DFT results

When MgZn3STe3 (Amm2, #38) is calculated with r2SCAN, the enthalpy of formation is -0.70 eV per atom. We ran WC on orthorhombic lanthanum yttriate (remark: doubtful: it includes the strain energy of another functional's geometry) and found that its enthalpy of formation is -3.62 eV per atom. We ran HSE06 on Hf5CuZn4 (P4/mmm) (remark: doubtful: it includes the strain energy of another functional's geometry) and found that its enthalpy of formation is -0.15 eV per atom. When the strontium calcium vanadium oxide SrCa2V2O8 (C2/m, #12) is calculated with HSE06, the enthalpy of formation is -2.96 eV per atom. We ran AM05 on Co6HfZr2Si6 (I4/mmm) (remark: doubtful: it includes the strain energy of another functional's geometry) and found that its enthalpy of formation is -0.90 eV per atom. When Ba2MnB2O6 (C2/m) is calculated with r2SCAN (remark: not the ground state), the enthalpy of formation is -2.81 eV per atom. When ordered InP0.125As0.875 (R3m, #160) is calculated with r2SCAN, the enthalpy of formation is -0.39 eV per atom. We ran SCAN+rVV10 on Hf2TaS4Se2 (C2/m, #12) (remark: doubtful: it includes the strain energy of another functional's geometry) and found that its enthalpy of formation is -1.45 eV per atom. We ran PBEsol on IrCo7 (R-3m) and found that its enthalpy of formation is 0.08 eV per atom. When HfZrAs2S2 (Imm2) is calculated with optB88-vdW (remark: doubtful: it includes the strain energy of another functional's geometry), the enthalpy of formation is -1.36 eV per atom. When the tantalum palladium telluride TaPdTe2 (P21/c, #14) is calculated with LDA (remark: doubtful: it includes the strain energy of another functional's geometry), the enthalpy of formation is -0.30 eV per atom. When PdAu7 intermetallic (Fm-3m, #225) is calculated with r2SCAN, the enthalpy of formation is -0.05 eV per atom. We ran PBEsol on the tantalum niobium vanadium nitride Ta3Nb2VN3 (Cm, #8) and found that its enthalpy of formation is -1.07 eV per atom. We ran PET-OMAD-S (machine-learned potential) on Mg5In6Al intermetallic (Immm, #71) and found that its enthalpy of formation is -0.08 eV per atom. We ran r2SCAN on Y6Sb5Se (C2/m, #12) and found that its enthalpy of formation is -1.54 eV per atom. We ran TM on Mg3SiGe (Pmc21) and found that its enthalpy of formation is -0.14 eV per atom.